Computed values

Compound  Space group  Case  Functional  Remark  Result
Hf2ZrTiN4Br4  Fmm2  sheet, 2 layers  SCAN  -  directionally averaged hole effective mass (harmonic mean) 0.390 m₀
GeTiO3  -  point defect Sb_{Ge} in a sheet, 25% Sb doping  PBEsol  doubtful  ionisation energy 3.44 eV
W2MoS4Se2  -  point defect Fe_{W} (next to 6 S) in a sheet, 25% Fe doping  r2SCAN  -  total spin moment per cell 2 μ_B; maximum spin magnetic moment on a single atom 2.410 μ_B
TiCrSb2  -  film, in (10-10) orientation,, ca. 14 Å thick, outermost antimony exchanged for arsenic  LDA  -  E_vac − EF 4.84 eV